the Lu-rich antiphase boundary on (1 0 1) with displacement vector 1/2[1 -1 0] in L12 Al3Lu was studied in PBEsol (remark: not checked against measurements), where its γ_APB at μ_Al = μ_Al(elemental) equals 0.930 J m⁻².